Simulation summary

Al₃Sc (space group Pm-3m, no. 221), vacancy-assisted Ni migration, on the Al sublattice, in a pair with one Al vacancy | optB86b-vdW on r2SCAN geometries (remark: not checked against measurements; activation energies built on it missed their lab check) | E_m (3D): 1.17 eV | highest transition-state energy among the impurity hops, referenced to the ground-state impurity–vacancy complex: 1.17 eV
gaseous InF3(SMe2), name: (dimethyl sulfide)trifluoroindium | binary-encounter-Bethe (BEB) theory on Hartree-Fock orbitals with an ωB97M-V threshold (remark: not checked against measurements) | electron-impact TICS at 12 eV: 0.115 Å² | electron-impact TICS at 15 eV: 0.523 Å² | electron-impact TICS at 20 eV: 2.79 Å² | electron-impact TICS at 30 eV: 7.21 Å² | electron-impact TICS at 50 eV: 11.9 Å² | electron-impact TICS at 70 eV: 13.6 Å²
HF + Sc(OH)₂(OSc(OH)₂(H₂O))(H₂O) = ScF(OH)₂(H₂O) + Sc(OH)₃(H₂O) (aqueous, left to right), in pure water, 1 M undissociated molecules, continuum solvation only | r2SCAN-D4/SMD//B3LYP-D4 (remark: checked against only a few measurements; the continuum hydrates HF too weakly) | change in Gibbs energy on reaction at 25 °C: -28.5 kJ mol⁻¹
amorphous In-Ga-Zn oxide (In:Ga:Zn = 3:1:1), O atom (neighbours Ga at 1.86 Å (which has 4 O), Ga at 2.06 Å (4 O), In at 2.18 Å (6 O), In at 2.33 Å (6 O); 2.35 Å from the defect) at an O vacancy (charge 0; the missing O was bonded to 1 In and 2 Ga; nearest metals Ga at 1.6 Å, In at 1.7 Å, Ga at 2.4 Å, Zn at 2.6 Å and In at 3.4 Å) | HSE06 ΔSCF on r2SCAN geometries (remark: not checked against measurements; a learned potential made the glass) | O 1s BE shift vs. mean O BE of the defect-free film: 0.53 eV
reaction InF(NH₂)₂(g) + e⁻ → In(NH₂)₂(g) + F⁻(g) | B2GP-PLYP-D3(BJ)//ωB97X-D3(BJ) (remark: not checked against measurements) | thermodynamic threshold energy at 0 K: 1.50 eV
4H-SiC, Ga_C defect, 4H structure, defect on C_h with net charge +2 and 3 unpaired electrons, carrier scattering not included, 1e20 defects per cm³, mean over crystal directions | HSE06 (partly with r2SCAN force constants) + T-matrix and Boltzmann transport (remark: the same calculation in r2SCAN missed its lab check on dopants that give free carriers; the defect's scattering is probably a little low; leaves out scattering by the defect's spin or reorientation; from a small supercell, whose images affect the defect strongly) | lattice thermal conductivity at 300 K with defect scattering from force-constant changes only: 239 W/m-K
LuSi (space group Cmcm, no. 63), off-stoichiometric, +0.2 at.% Si | PBEsol + transition-state theory with r2SCAN vibrations (remark: the same calculation in r2SCAN missed its lab check on diffusion in compounds; a lower path may exist) | Arrhenius activation energy of the a-axis mass-transport diffusion coefficient of complete formula units (not a tracer coefficient) at 300 °C: 3.31 eV | log10[D_f.u. (cm² s⁻¹)] for net mass transport, not tracer diffusion, at 100 °C, ∥ a: -46.8 | log10[D_f.u. (cm² s⁻¹)] for net mass transport, not tracer diffusion, at 300 °C, ∥ a: -31.2 | log10[D_f.u. (cm² s⁻¹)] for net mass transport, not tracer diffusion, at 400 °C, ∥ a: -26.9
initially bare Cu(111), after adding 9.1 Cl per nm², one impact of a neutral 25 eV Ar atom, incident along the normal, on a line that passes 0.30 Å from Cu 0.5 Å below the top and 1.30 Å from Cu 2.5 Å below the top, slab at 0 K, depths below the host's highest atom, negative above it | r2SCAN molecular dynamics (remark: one trajectory, not a mean) | projectile depth position (t = 40.9 fs): -0.84 Å | projectile depth position (t = 58.3 fs): -1.40 Å | projectile depth position (t = 76 fs): -2.03 Å | projectile depth position (t = 92.5 fs): -2.66 Å | projectile depth position (t = 108.9 fs): -3.31 Å | projectile depth position (t = 125.1 fs): -3.96 Å